DFT results

| crystal | symmetry | system | functional | V/N [Å³ per atom] |
|---|---|---|---|---|
| Cd4HgSeTe4 | I-4 | +1.2% uniaxial strain along [110] | DFT (PBEsol) | 33 |